Computed values

DFT-HSE06 gives C on O's site next to Ta on Hf's site in monoclinic HfO2 [P21/c] (charge 0, spin 1/2, on the O site with 4 Hf at a mean 2.20 Å, about C1 symmetry, nucleus: Hf with 6 O at 2.03 to 2.29 Å and 1 C at 2.25 Å, 2.25 Å from the atom with the most spin) (remark: this charge is never the stable one) a spin density integrated over the atom's Voronoi cell of 0.023 electrons, a s-orbital spin population in the atom's PAW sphere of 0.001 electrons, a local p-channel spin population (PAW-sphere projection) of 0.002 electrons and a d-projected spin magnetization within the atom's PAW sphere of 0.014 electrons.
DD-PBE0 on HSE06 geometries predicts that a Pt-on-Si substitution in 3C-SiC (3C polytype, charge +1, spin 1/2, about C1 symmetry, nucleus: Si with 4 C at 1.88 Å, 3.1 Å from the atom with the most spin) has a spin density integrated over the atom's Voronoi cell of 0.008 electrons.